Simulation summary

* t-ZrO2 (110) slab in vacuum (P42/nmc, 6 cation layers), 1 adsorbed H2O per face per 26 Å² surface unit cell, indices based on a 3.6 × 3.6 × 5.2 Å unit cell: LDA on r2SCAN+rVV10 geometries (remark: not checked against measurements) E_rel of the parent crystal (reference: bulk monoclinic P21/c) 54.7 meV per cation
* free-standing slab model of the (011) surface of polar orthorhombic Pmn2_1 HfO2 containing 4 cation layers, planes indexed in a 3.4 Å × 5.1 Å × 3.8 Å cell, no surface passivation, +/− faces refer to the polarization as cleaved: r2SCAN on r2SCAN+rVV10 geometries (remark: not checked against measurements) E_rel of the parent crystal (reference: bulk monoclinic P21/c) 125.0 meV per cation
* t-Hf0.5Zr0.5O2 (001) slab in vacuum (P42/nmc, 6 cation layers), indexed with a = 3.6 Å, b = 3.6 Å, c = 5.2 Å, alternating Hf/Zr planes, (1×2) surface cell, unpassivated: HSE06 on r2SCAN+rVV10 geometries (remark: not checked against measurements) E_rel of the parent crystal (reference: bulk monoclinic P21/c) 124.3 meV per cation